Simulation summary

Calculations on Sr(Ga) in beta-Ga₂O₃ (charge +2, spin 3/2, on the Ga site with 6 O at a mean 2.00 Å, about Cs symmetry, nucleus: Sr with 7 O at 2.33 to 2.76 Å, part of the defect, 2.38 Å from the atom with the most spin) with PBEsol on HSE06 geometries (remark: a lower, rearranged state exists; a state with opposed spins is lower; the ground state is unsure) yield a quadrupole coupling eQVzz/h of ⁸⁷Sr of -37.6 MHz and a net spin on the atom (in its Voronoi cell) of 0.019 electrons.